DFT results

manganese indium tin sulfide (MnInSn2S5) (P2_1) by r2SCAN+rVV10 -> hole mass 18° off the ab-plane normal 0.50 m0, b-axis hole mass m_h,b 0.51 m0, effective mass of holes at 18° to the a-axis 3.2 m0
lithium iron bromide (LiFe2Br8) (P-1) by r2SCAN+U+rVV10 -> hole effective mass at 15° from [110] 2.5 m0, hole effective mass at 20° from [01−1] 10 m0, hole effective mass at 15° from [1−1−1] 13 m0
PbCo(PO4)2 (C2/m) by r2SCAN+U -> hole effective mass at 12° from the normal to the bc plane 18 m0, b-axis hole mass m_h,b 38 m0
Ba2CoSbO6 (C2/m) by r2SCAN+U -> hole effective mass at 3° from [101] 3.7 m0, hole effective mass at 4° from [10−1] 7.9 m0, b-axis hole mass m_h,b 10 m0
EuCoF6 (P-1) by r2SCAN+U -> m_h* along [1−1−1] 14 m0
RbFeIO6 (P312) by r2SCAN -> hole eff. mass (ab plane) 3.1 m0
chromium vanadium oxide (CrV2O6) (P-1) by r2SCAN+U -> hole effective mass at 5° from [11−1] 2.7 m0, hole effective mass at 15° from [1−1−1] 9.1 m0, hole effective mass at 24° from [1−11] 42 m0
rubidium potassium mercury fluoride (Rb2KHg3F12) (P-1) by r2SCAN -> hole effective mass at 3° from [1−1−1] 7.2 m0, hole effective mass at 10° from [110] 19 m0
calcium cobalt ruthenium oxide (Ca2CoRuO6) (P-1) by r2SCAN+U -> hole effective mass at 14° from [110] 3.5 m0, hole effective mass at 12° from [011] 4.3 m0, hole effective mass at 10° from [1−11] 10 m0
barium antimonide (Ba5Sb3) (P6_3/mcm) by r2SCAN+rVV10 -> hole eff. mass (ab plane) 1.9 m0, m_h* (∥ c) 9.8 m0
potassium mercury nickel bromide (K2Hg2NiBr8) (C2/m) by r2SCAN+U+rVV10 -> b-axis hole mass m_h,b 1.0 m0, hole effective mass at 2° from the normal to the bc plane 13 m0
Li2V2SeS3 (P3m1) by r2SCAN -> hole eff. mass (ab plane) 1.6 m0, m_h* (∥ c) 23 m0
iron chloride (FeCl6) (P-1) by r2SCAN+U+rVV10 -> hole effective mass at 18° from the normal to the bc plane 1.6 m0, hole effective mass at 15° from [11−1] 2.3 m0, hole effective mass at 11° from [1−1−1] 5.3 m0
titanium tantalum oxide (Ti2TaO6) (P4_2nm) by r2SCAN+U -> hole eff. mass (ab plane) 15 m0, m_h* (∥ c) 2.6 m0
iron vanadium selenide (FeVSe3) (P2_1) by r2SCAN+rVV10 -> b-axis hole mass m_h,b 3.0 m0, effective mass of holes at 3° to the a-axis 3.4 m0, hole mass 3° off the ab-plane normal 12 m0
barium iron oxide (Ba2Fe3O8) (P-1) by r2SCAN+U -> effective mass of holes at 5° to the a-axis 1.6 m0, hole mass m_h at 9° off the b-axis 5.5 m0, hole mass 6° off the ab-plane normal 23 m0
PaOBr (P2/m) by r2SCAN+rVV10 -> effective hole mass parallel to a 7.4 m0, b-axis hole mass m_h,b 12 m0
AuPuF6 (P-1) by r2SCAN -> hole effective mass at 29° from [101] 6.5 m0, hole effective mass at 14° from [10−1] 8.8 m0, hole mass m_h at 6° off the b-axis 19 m0
lithium cobalt iron oxide (Li2CoFeO4) (Imma) by r2SCAN+U -> b-axis hole mass m_h,b 0.85 m0, effective hole mass parallel to a 3.2 m0
strontium silver fluoride (Sr2AgF6) (P-1) by r2SCAN -> effective mass of holes at 22° to the a-axis 12 m0, hole mass m_h at 17° off the b-axis 38 m0
AgMo(SO4)2 (C2/m) by r2SCAN+U -> hole effective mass m_h* at 11° from [001] 4.6 m0, b-axis hole mass m_h,b 11 m0, hole effective mass at 11° from the normal to the bc plane 19 m0